Simulation summary

Task: estimate the r2SCAN meta-GGA result for Hg2MoO5 in P-1.
Answer: net magnetic moment 0.00 μB/atom

Q: What does r²SCAN+U, at the excited state's structure give for CaLu₂HfO₆ in Pc?
A: The depth of Eu²⁺'s 5d level below the conduction band is 1.61 eV.

Task: estimate the r2SCAN meta-GGA result for VPS₃ in Cmc2₁.
Answer: computed band gap 1.69 eV

Q: What does r²SCAN+rVV10 give for BiSeBr in Pnma?
A: The volume is 29.8 Å³/atom.

Task: estimate the r2SCAN meta-GGA result for Cu₁₀Te₄S₁₃ in I4̄2m.
Answer: density 4.78 g/cm³, energy above competing phases 31 meV/atom and cohesive energy 3.39 eV/atom

Task: estimate the r2SCAN meta-GGA result for CoBe₄Si in F4̄3m.
Answer: bulk modulus 166 GPa

Task: estimate the r²SCAN+rVV10 result for ordered Rb₀.₅Li₀.₅Br in Cmcm.
Answer: net magnetic moment 0.00 μB/atom

Q: What does DFT (PBE) give for vacancy-ordered double perovskite Cs₂PdCl₆ in Fm3̄m?
A: The density is 3.29 g/cm³, the energy above competing phases is -104 meV/atom and the cohesive energy is 2.78 eV/atom.

Task: estimate the r²SCAN+rVV10 result for CsCo₂S₂ in I4/mmm.
Answer: volume 20.3 Å³/atom

Q: What does HSE06 hybrid DFT give for MgSiTe₃ in Pcca?
A: The computed least direct gap is 2.25 eV.

Task: estimate the r²SCAN+D4 result for AuCl in I4₁/amd.
Answer: computed band gap 1.94 eV

Q: What does PBE+U linear response give for NaCuNiF6 in Pc (transition: Curie)?
A: The Curie-Weiss temperature by linear response is -691 K and the magnon bandwidth by linear response is 217 meV.